Q: What does HSE06 on r2SCAN geometries give for Si (Fd-3m) doped with 1.85 at.% substitutional Bi (9.2×10²⁰ cm⁻³) (periodic dopants in charge state q = 0, undoped lattice parameters from r2SCAN, w/o SOC) (remark: this method missed its lab check)?
A: The calculated E_g(doped) − E_g(undoped), taken between host-like band edges is -0.090 eV.

Q: What does LAK on r2SCAN geometries give for InGaZnO4 (R3m) with Si on 25% of the Ga sites (3.1×10²¹ cm⁻³) (crystal with Ga and Zn in separate layers, periodic array of neutral dopants, at the undoped r2SCAN lattice, no spin-orbit coupling) (remark: the same calculation in HSE06 missed its lab check)?
A: The calculated E_g(doped) − E_g(undoped), taken between host-like band edges is 0.018 eV.